Computed values

unsupported 6-cation-layer HfO$_{2}$ (001) slab cleaved from the tetragonal P42/nmc phase, indexed with a = 3.6 Å, b = 3.6 Å, c = 5.2 Å, coverage of 1 NH$_{3}$ per 25 Å² on each surface
functional: one-shot HSE06 on r²SCAN+rVV10 orbitals and geometries
remark: not checked against measurements; the film left that phase as it relaxed, and what it became depends on the search; the bare film is only metastable
energy of adsorption on the initially bare film, per NH$_{3}$ (negative when energetically favoured): -1.582 eV

lone Zr adatom at a square-microfaceted A step on Co(0001)
functional: transition-state theory on r²SCAN+rVV10 with RPBE's prefactor
remark: this method missed its lab check on barriers
k$_{terrace}$ per path for hopping (T = 25 °C): 7e+09 s⁻¹
k$_{terrace}$ per path for hopping (T = 100 °C): 2.2e+10 s⁻¹
k$_{terrace}$ per path for hopping (T = 250 °C): 7.9e+10 s⁻¹

molybdenum disilicide (I4/mmm), S bound to the Si vacancy, 5 Mo and 9 Si around the S atom, energy to form the vacancy counted, S$_{2}$ gas as the S source, removed Si placed in a pure Si reservoir
functional: r²SCAN+rVV10 on rescaled r²SCAN geometries
remark: not checked against measurements; vacancy energies converge slowly with the cell's size in this crystal
energy of solution ΔE$_{sol}$ (ZPE not included): 0.84 eV
solution energy with zero-point vibrational energy (ZPVE) evaluated at the r2SCAN level: 0.87 eV

ordered Hf$_{0.5}$Zr$_{0.5}$O$_{2}$ (Pc), Au replacing Hf, total magnetization (μB): 1 for q = -4, 0 for q = -5, metastable minimum for q = -4
functional: HSE06
remark: one charge is never the lowest (negative U); it has rearranged away from the named sites; an unsure charge correction; such values missed their lab check
emission FWHM at 0 K for electron capture in charge state -4: 0.47 eV